According to r²SCAN+rVV10, orthorhombic FrLaMnSe₃ in #63 has a CBM effective mass of 2.70 mₑ.
At the r²SCAN+rVV10 level, tetragonal BaGaSbF in #129 shows an absorption cross section per particle volume (C_abs/V) for a small sphere immersed in water, 400 to 700 nm of 13 μm²/μm³ and an absorption cross section per particle volume (C_abs/V) for a small sphere immersed in water, 700 to 1350 nm of 9.8 μm²/μm³.
According to r2SCAN, tetragonal Cs₂AlHF₄ in #123 has an in-plane (ab) electron effective mass of 0.71 mₑ and a conduction-band effective mass along c of 1.6 mₑ.
According to r2SCAN, tetragonal V₂AuAl in #139 has a worst-axis resistivity scaling figure of merit ρ0 × λ of 19.3 ×10⁻¹⁶ Ω m².
According to r2SCAN, Hf2NbZn3 in P4/mmm has a Hf 5d PDOS per atom integrated over occupied states of 3.5, a hafnium 5d band centre (filled states only, Fermi level at zero) of -2.09 eV, a Nb 4d PDOS per atom integrated over occupied states of 4.8, a niobium 4d band centre (filled states only, Fermi level at zero) of -1.98 eV, a Zn 3d PDOS per atom integrated over occupied states of 9.9 and a zinc 3d band centre (filled states only, Fermi level at zero) of -7.48 eV.
At the r2SCAN level, UCo6Ge6 in P6/mmm shows a U 6d projected DOS at the Fermi level (states/eV per U atom) of 0.40, a U 5f projected DOS at the Fermi level (states/eV per U atom) of 0.58, a Co 3d projected DOS at the Fermi level (states/eV per Co atom) of 0.53, a Ge 4s projected DOS at the Fermi level (states/eV per Ge atom) of 0.023 and a Ge 4p projected DOS at the Fermi level (states/eV per Ge atom) of 0.15.
According to r2SCAN, orthorhombic Ni₃Ir₂Ga₃ in #65 has a site-projected magnetic moment of Ir of 0.06 μB.
According to r²SCAN+rVV10 shifted to the HSE06 gap, tetragonal ZnBr₂ in #142 has a static index of refraction (electronic only) of 1.88, an ε_inf of 3.55, a real part of the complex refractive index at 589 nm of 1.93, an optical birefringence (λ → ∞) of 0.002, an optical anisotropy Δn (589 nm) of 0.002 and a V-number of 30. In the lab, it shows a refractive index of 1.818 (at 589 nm).